Calculated properties

Hf<sub>6</sub>Zr<sub>2</sub>C [No. 12], no spin by r2SCAN -> density 11.18 g/cc, cohesive energy of the solid 6.57 eV per atom, D(E<sub>F</sub>) 0.522 per eV per atom
Hf<sub>2</sub>ZrNi<sub>9</sub> (10-11) [No. 194], no spin by r2SCAN -> surface energy σ 2.35 J m-2
CuHgO<sub>2</sub> [No. 14], element: Cu by PBEsol+U+V (U and V by linear response) -> energy gap at the PBEsol+U+V level 1.51 eV
MgCoS<sub>2</sub> [No. 122] by r2SCAN+rVV10 -> mean atomic volume 20.2 Å3/atom
Sc2IrPt4AlB2 [P4/mbm] by r2SCAN -> mean atomic volume 13.9 Å3/atom
MnFeB [No. 15] by r2SCAN -> formation energy -0.22 eV per atom
WAl2As4 [P1] by r2SCAN+rVV10 -> density 6.20 g/cc, decomposition energy ΔE<sub>d</sub> (compound minus competing phases) 104 meV atom⁻¹, cohesive energy of the solid 4.30 eV per atom, D(E<sub>F</sub>) 0.19 per eV per atom
Y<sub>2</sub>IrAuBi<sub>2</sub> [No. 115] by r2SCAN+D4 -> compression modulus 93 GPa
Rb<sub>2</sub>CrCl<sub>5</sub>·H<sub>2</sub>O [No. 62] by r2SCAN+U -> formation energy -1.69 eV per atom
Ni<sub>6</sub>CuGa [No. 123] by r2SCAN -> formation energy -0.10 eV per atom
Ni<sub>2</sub>SiTe<sub>4</sub> [No. 11] by r2SCAN+rVV10 -> net magnetic moment μ 0.00 μ_B/atom
antiperovskite Mn3PtN [Pm-3m] by r2SCAN -> ΔE for release of Mn(s) 0.61 eV per Mn atom
ZrTi2NbMoN5 [R3m] by r2SCAN -> formation energy -1.40 eV per atom
MnFeCo (0 0 1) [No. 63] by r2SCAN -> electron work function 4.63 eV
In<sub>6</sub>ReO<sub>12</sub> [No. 148] by HSE06 -> computed minimum direct energy gap 1.56 eV, density 7.61 g/cc, decomposition energy ΔE<sub>d</sub> (compound minus competing phases) 46 meV atom⁻¹
ScTa<sub>2</sub>Os<sub>4</sub>IrB<sub>2</sub> [No. 127] by r2SCAN -> computed band gap 0.00 eV
FeOs [No. 187] by r2SCAN -> highest magnetic moment on any atom 2.74 μ_B, μ_0M_s 0.00 T, Fermi-level spin polarization magnitude 0.00 %, ferromagnetic stabilization energy relative to the lowest competing magnetic order -259.3 meV per magnetic atom
InMoO4(O2) [C2/c] by r2SCAN+rVV10 (remark: the magnetic order is undecided) -> net magnetic moment μ 0.00 μ_B/atom
CrIr2O7 [P-1] by r2SCAN+rVV10 -> formation energy -1.22 eV per atom
Rb<sub>2</sub>NiAs<sub>2</sub> [No. 63] by r2SCAN -> computed band gap 0.47 eV
Li3CoMnAlMo2O8 [C222] by r2SCAN+U -> formation energy -2.16 eV per atom
BiNi2TiO6 [R3] by r2SCAN+U+rVV10 (remark: the magnetic order is undecided) -> highest magnetic moment on any atom 1.70 μ_B, μ_0M_s 0.00 T, ferromagnetic stabilization energy relative to the lowest competing magnetic order -5 meV per magnetic atom
KLi2AlSi4O10F2 [C2] by HSE06 -> computed minimum direct energy gap 7.66 eV
AgNbSiS<sub>4</sub> [No. 6] by PET-MAD, harmonic, on a structure that the potential relaxed and DFT didn't -> minimum optical mode frequency at Γ from a machine-learning force field (MLFF, imaginary modes negative) -16 cm-1, highest zone-centre mode wavenumber from an ML force field neglecting LO/TO splitting 616 cm-1, MLIP-predicted frequency of the softest cell-doubling mode (negative for an unstable mode) -19 cm-1, imaginary soft-mode frequency from an ML potential (most negative value, 0 if none) -19 cm-1, highest phonon frequency from a machine-learned interatomic potential 616 cm-1
ZrNbMn<sub>4</sub> [No. 160], double counting: fixed, bands: r2scan, kelvin: 600 by r2SCAN+DMFT at 600 K with a fixed double counting, paramagnetic -> E<sub>g</sub> (DMFT, paramagnetic) 0.0 eV, largest persistent on-site moment along one axis in the paramagnetic DMFT solution 1.12 μ_B, maximum DMFT instantaneous local moment √⟨m_z²⟩ 2.35 μ_B
ScBe4C2N [P21/m] by r2SCAN -> net magnetic moment μ 0.00 μ_B/atom
FeCo<sub>4</sub>Ga<sub>3</sub> [No. 123] by r2SCAN -> density 8.93 g/cc, decomposition energy ΔE<sub>d</sub> (compound minus competing phases) 18 meV atom⁻¹, cohesive energy of the solid 4.21 eV per atom, D(E<sub>F</sub>) 0.25 per eV per atom
LiBa<sub>4</sub>OsO<sub>4</sub>(BO<sub>3</sub>)<sub>2</sub> [No. 121] by r2SCAN -> density 6.09 g/cc, decomposition energy ΔE<sub>d</sub> (compound minus competing phases) 63 meV atom⁻¹, cohesive energy of the solid 5.86 eV per atom
ZrCo<sub>5</sub>Rh<sub>4</sub> [No. 83] by r2SCAN -> formation energy -0.18 eV per atom
AlSiTe<sub>3</sub> [No. 162] by r2SCAN -> mean atomic volume 30.6 Å3/atom
Mn<sub>2</sub>CoGa<sub>2</sub> [No. 139] by r2SCAN -> formation energy -0.15 eV per atom
AlVN<sub>2</sub> [No. 194] by r2SCAN -> compression modulus 311 GPa